Calculated properties

NiCoSe₂ (space group P-4m2)
functional: r2SCAN+rVV10
μ_0M_s: 0.012 T
spin polarization at the Fermi level: 13 %

SrYPdSe3 (space group Cmcm)
functional: DFT-r2SCAN
L*: 55
a* (CIELAB colour): 0.00
CIELAB yellow-blue coordinate b*: -6
chroma C*: 6

PdGa6 (space group Cmcm)
functional: DFT-r2SCAN
V/N: 17.6 Å³ per atom

SrRh₂SiAs (space group I4mm)
functional: DFT-r2SCAN
remark: metallic, and in good metals electrons carry most of the heat
electronic thermal conductivity κe at 300 K estimated using the Wiedemann-Franz law: 15 W/m-K
K/μ: 1.44
vl: 4.65 km s⁻¹
transverse wave speed cT: 2.79 km s⁻¹
average elastic wave velocity vm: 3.09 km s⁻¹
θD: 348 K
κL,min: 0.81 W/m-K

RbGd(NH2)4 (space group C2/c)
functional: DFT-r2SCAN
formation energy per atom: -0.59 eV atom⁻¹

Zr3MoRh2 (space group P-3m1)
functional: DFT-r2SCAN
interband ε2 at 0.5 eV: 84
interband ε2 at 0.75 eV: 54
interband ε2 at 1 eV: 43
interband ε2 at 1.25 eV: 39
interband ε2 at 1.5 eV: 38
interband ε2 at 2 eV: 23

Pd₁₄CuTe (space group Amm2)
functional: DFT-r2SCAN
mean atoms-in-molecules (AIM) basin volume for Pd: 15.2 Å3
mean atoms-in-molecules (AIM) basin volume for Cu: 11.3 Å3
mean atoms-in-molecules (AIM) basin volume for Te: 17.5 Å3

MgIr₂Zn₆ (space group R-3m)
functional: DFT-r2SCAN
magnitude of e²qQ/h at the Zn site: 16.3 MHz
Zn NQR frequency ν_NQR (highest line): 4.87 MHz

KGdSe₄ (space group P4/nbm)
functional: r2SCAN+rVV10
mean Bader effective charge QB of K: 0.81 e
mean Bader effective charge QB of Gd: 1.82 e
mean Bader effective charge QB of Se: -0.66 e

Cu₃Ag (space group Cmmm)
functional: DFT-r2SCAN
V/N: 12.9 Å³ per atom

Ba₂ZnAs₂ (space group Ibam)
functional: r2SCAN+rVV10
splitting of the top two valence bands: 0.00 eV

Ba₇Au₄O (space group C2/m)
functional: DFT-r2SCAN
stiffness matrix element C44: 17.9 GPa
stiffness matrix element C55: 8.1 GPa
stiffness matrix element C66: 6.5 GPa
stiffness matrix element C15: 6.4 GPa
stiffness matrix element C25: -4.8 GPa
stiffness matrix element C35: -4.3 GPa

Tl₃Pb₂US₆ (space group C2/m)
functional: r2SCAN+rVV10
mean atoms-in-molecules (AIM) basin volume for Tl: 30.2 Å3
mean atoms-in-molecules (AIM) basin volume for Pb: 24.5 Å3
mean atoms-in-molecules (AIM) basin volume for U: 18.6 Å3
mean atoms-in-molecules (AIM) basin volume for S: 28.1 Å3

Na₄Ni₅O₁₀ (space group P-1)
functional: r2SCAN+U
hull distance: 0.0 meV/atom
ρ: 4.70 g/cm³

Ba₂TaAs₃ (space group Cmcm)
functional: r2SCAN+rVV10
magnitude of e²qQ/h at the Ta site: 978 MHz
Ta NQR frequency ν_NQR (highest line): 190 MHz

KCoTaS₃ (space group P2₁/m)
functional: DFT-HSE06
calculated band-gap energy: 0.07 eV